Compound & Case & Functional & Remark & O-N bond length [Å] & Highest harmonic wavenumber of the defect's atoms, with the host held [cm-1] & Bader charge of that O [e] & Bader charge of that N [e] \\
\hline
O-site N dopant in amorphous InGaZnO (In/Ga/Zn = 5/1/3) & charge +1, as N bonded to an O, with O bonded to In at 2.17 Å, In at 2.21 Å, and N bonded to Zn at 1.91 Å, Zn at 1.91 Å, Zn at 1.93 Å & r2SCAN meta-GGA & a learned potential made the glass & 1.454 & 920 & -0.86 & -0.83 \\